First-principles data

rev-vdW-DF2//r²SCAN+rVV10 run on unpassivated Cu₂O(111) surface, ligand transfer O* + NbF5 → O-NbF4* + F*, which hands F to a top Cu atom (originally bonded to 1 O), 1.24 nm² cell (remark: not checked against measurements; a ligand has nearly transferred in the adsorbed state; a surface atom is also pulled from its site; an electron probably moves on adsorption; its electronic state is in doubt; other bonds change too; the surface has already gained unpaired spins) finished: initial-state adsorption energy E_ads (negative values indicate binding) = -1.47 eV
optB88-vdW//rev-vdW-DF2 run on the reaction Ir(CH2CHCH2)* + H* → Ir* + CH3CHCH2* on Al/Ir-terminated IrAl(110) (remark: the same calculation in rev-vdW-DF2 missed its lab check; a much lower path may exist) finished: activation barrier from reactants adsorbed at infinite separation = 1.43 eV
r²SCAN+rVV10 run on 180° domain wall on (010) in polar orthorhombic (Pca21) Hf₀.₇₅₀Ce₀.₂₅₀O₂, with the tetragonal pattern kept and the polar layers in register, one random arrangement of 216 sites finished: average bond length of Hf in the domain interior = 2.156 Å, average bond length of Ce in the domain interior = 2.311 Å, avg. Hf bond length, DW region = 2.166 Å, avg. Ce bond length, DW region = 2.330 Å
ωB97M-V//r²SCAN+rVV10 run on silicon (100)-(2×1) with a single hydrogen on each dimer atom, etch step (*Si)2SiF2 + F2(g) → (*Si)SiF3 + *SiF (F2 breaking the Si-Si back bond; once the site has reacted with 1 HF), 1.18 nm² cell (remark: not checked against measurements) finished: ΔE_rxn (separated reactants → product) = -8.01 eV
r²SCAN+rVV10//rev-vdW-DF2 run on CHNH adsorbed on Pt(111) (remark: the same calculation in rev-vdW-DF2 missed its lab check) finished: E_f [CH₄(g)/NH₃(g)/H₂(g) reference] = 1.14 eV
r²SCAN ΔSCF on HSE06 geometries run on SiO2 on Si(110) (model 2), O atom (bonded to 2 Si at 1.63 Å with an angle of 151°; 3.5 Å from the defect's centre; 0.1 Å into the amorphous SiO2 from the interface) at a Si dangling bond (backed by three Si, a centre of the Pb family) (charge +1; 1.5 Å into the Si from the interface) in a stack (remark: atoms' shifts narrowly missed their lab check; one small model of the interface) finished: O 1s core-level shift relative to the same atom in the defect-free structure = 0.32 eV
LAK on r²SCAN geometries run on a-In-Zn-O (cation ratio In:Zn = 1:3), Zn atom (bonded to 4 O; 2.59 Å from the defect) at interstitial H (charge -1; as H on metal; nearest metals Zn at 1.7 Å, In at 1.9 Å, Zn at 2.6 Å, Zn at 2.8 Å and Zn at 3.2 Å) (remark: such values missed their lab check; a learned potential made the glass; usually not the lowest form at this charge) finished: ⁶⁷Zn quadrupole coupling constant (C_Q) = 18.9 MHz
CCSD(T)//ωB97X-D3(BJ) run on gas-phase dissociative ionization e⁻ + ZnEt(NMe2) → Zn(NMe2)⁺ + C2H5 + 2 e⁻ (remark: not checked against measurements) finished: 0 K thermochemical threshold energy = 10.49 eV
transition-state theory on rev-vdW-DF2//r²SCAN+rVV10 run on clean ruthenium (0001) surface, RuO4 adsorbed on a full inhibitor layer of C6H6 (bound by C6H6 → C6H6*; 2.5 per nm²), 1.57 nm² cell (remark: not checked against measurements; with estimated vibrations) finished: Arrhenius E_des for intact molecular desorption at 250 °C = 1.49 eV, log10 of the molecular desorption rate constant in s⁻¹ at 150 °C = -0.6, log10 of the molecular desorption rate constant in s⁻¹ at 250 °C = 2.9, log10 of the molecular desorption rate constant in s⁻¹ at 350 °C = 5.1
r²SCAN+rVV10 run on Mo(110)-supported Ru2 cluster, lowest flat-lying form finished: shortest Ru-Ru distance in the cluster = 2.84 Å, d_min to surface Mo = 2.35 Å, Q_Bader of the cluster = -1.11 e, cluster-projected net spin moment, Hirshfeld scheme = 0.0 μ_B, metal–support adhesion energy of the whole cluster, with the free cluster held in its adsorbed shape (positive if bound) = 10.82 eV
GGA-PBEsol run on rutile-structured TiO₂ with 1 magnesium substituted for titanium and 1 missing oxygen atom per 8 formula units, lowest arrangement found, (110) film at -2% biaxial strain, space group Cm, the ideal rutile cell's axes a ≤ b (remark: the same calculation in PBEsol on the r2SCAN+rVV10 structure missed its lab check; for one orientation of the dopants) finished: optical dielectric constant along the a axis = 5.85, optical dielectric constant along the b axis = 5.85, optical-frequency dielectric constant for E ∥ c = 6.64
DD-PBE0 on HSE06 geometries run on zinc-blende InP (No. 216), pair made of an In vacancy and a P vacancy, charge -1, spin 1/2, about C3v symmetry, nucleus: In with 3 P at 2.53 to 2.54 Å, with the most spin, mean of 3 alike (remark: this charge is never the stable one) finished: local spin population from Voronoi analysis = 0.197 electrons
optB86b-vdW run on parallel bilayer GaS sliding from the AbbA BccB to the AbbA CaaC configuration, sites lettered from the bottom, anions in capitals (remark: the same calculation in r2SCAN+rVV10 missed its lab check; sensitive to the choice of valence shells) finished: shear domain-wall width w from the Frenkel-Kontorova (FK) model = 4.28 nm
RPBE//rev-vdW-DF2 run on the reaction AlH(CH3)2Cl* → Al(CH3)2Cl* + H* on Al/Ni-terminated NiAl(110) (remark: the saddle is mainly another motion than the bond's breaking) finished: activation energy from the adsorbed reactant = 0.13 eV
r²SCAN+rVV10//rev-vdW-DF2 run on the reaction C2H4* → 2 CH2* on N-terminated ε-TaN(10-11) (remark: not checked against measurements) finished: energy change of the surface reaction, each species adsorbed on its own = -0.22 eV
r²SCAN+rVV10 run on monoclinic Hf₀.₅Zr₀.₅O₂ (P21/c) alloyed with Sc and P at 3.12% and 3.12% of the metal sites, respectively, stress-free, one quasi-random Hf15Zr15ScPO64 cell finished: average Born effective charge of Sc = 3.98 e, average Born effective charge of Hf = 5.21 e, average Born effective charge of Zr = 5.22 e, average Born effective charge of P = 4.14 e, average Born effective charge of O = -2.57 e
r²SCAN+rVV10 run on clean copper (111) surface, reaction Hf(OtBu)4 → C16H35HfO4* + H* (by C-H scission; Hf(OtBu)4 = tetrakis(tert-butoxo)hafnium) at a full inhibitor layer of aniline (bound by aniline → C6H6N* + ½ H2; 5.4 per nm²), less one molecule per cell,, 1.48 nm² cell finished: reacting C–H bond distance at the saddle point = 1.88 Å, reacting H–Cu bond distance at the saddle point = 1.81 Å, reacting C–Cu bond distance at the saddle point = 2.18 Å
ωB97M-V//ωB97X-D3(BJ) run on the gas-phase dissociation MoO2I2⁻ → MoOI2 + O⁻ (remark: not checked against measurements; unsure, as CCSD(T) disagrees) finished: energy of dissociation at 0 K = 7.29 eV
DD-r²SCAN run on rutile GeO₂, Al-for-Ge substitution, in its lowest form at each charge (remark: the supercell may bias an open shell's anisotropy; not checked against measurements) finished: rate of change of formation energy with (001) in-plane biaxial tensile strain at charge 0 = -31 meV/%, ∂E_form/∂ε for [100] uniaxial loading with free lateral relaxation, tensile strain positive, charge 0 = -8 meV/%
GGA-PBEsol run on 3C-SiC, La interstitial, in the lowest form on its migration path (remark: not checked against measurements) finished: Ω_rel for q = +3 with E_F at the valence-band maximum = 24.6 Å^3, Ω_rel for q = +3 with E_F at the conduction-band minimum = 22.7 Å^3
ωB97M-V//PBE0-D3(BJ) run on gas-phase reaction SiCl3(OtBu) → SiCl3(OH) + Me2C=CH2 (remark: not checked against measurements) finished: heat of reaction at 298 K (ΔH, negative if exothermic) = 67.6 kJ mol⁻¹, ΔG (298 K, 1 bar) = 12 kJ mol⁻¹, ΔG (500 K, 1 bar) = -28 kJ mol⁻¹, ΔG (700 K, 1 bar) = -67 kJ mol⁻¹
r²SCAN-D4//PBE0-D3(BJ) run on gas-phase reaction TeH(OEt) → TeH(OH) + C2H4 (remark: not checked against measurements) finished: ΔH‡_298K for a single step = 213.3 kJ mol⁻¹
r²SCAN+rVV10 run on zinc-blende ZnS(110), with one H2S for each top Zn, a third of them split into SH and H, surface S atom (bonded to H and Zn, and to Si of the adsorbate; 0.1 Å below the adsorbate-free surface's top heavy atom) beside the adsorbed product of the step S-H* + SiMe3(NMe2) → S-SiMe3* + HNMe2, coverage 0.82 per nm² (remark: the surface is metastable, as it has a lower form; the product may have lower forms) finished: bond length d(S-H) = 1.35 Å, bond length d(S-Zn) = 2.45 Å, S–Si bond length to the adsorbate = 2.22 Å
DD-r²SCAN run on hexagonal La2O3 (P-3m1), vacancy of La, net spin 1 μB at charge 0 and 0 μB at charge -1, in a metastable form at charge -1 (remark: the same atoms are lower as another defect; the host also self-traps holes; from an extrapolated curve; such barriers missed their lab check, and real ones can be far lower) finished: classical barrier to hole trapping by the defect in charge state -1, from configuration-coordinate curves = 0.00 eV, activation barrier for capture of a hole at charge -1, Marcus model = 0.00 eV